Calculated properties

compound; space group; theory; remark; net magnetic moment μ [μ_B/atom]; experiment
CeRu₄P₁₂; Im3̄; HSE06+D3; in its own antiferromagnetic order; 0.00; -
Rh₂Si; Pnma; HSEsol; -; 0.11; -
Eu₂ZnGe₂OS₆; P4̄2₁m; LAK; -; 1.17; -
Ni₂SiO₄; Fd3̄m; HSE06+D3; "D3 may have made this false; in its own antiferromagnetic order"; 0.00; -
NaYbP₂S₆; P1̄; DFT-PBE; -; 0.10; -
CdI2-type MnI₂; -; r2SCAN+U+rVV10; in its own antiferromagnetic order; 0.00; -
Ba₂NiWO₆; Fm3̄m; r2SCAN+U; in its own antiferromagnetic order; 0.00; -
hcp Dy; P63/mmc; revTPSS; 4f moments left out; 0.00; saturation moment per atom = 10 μB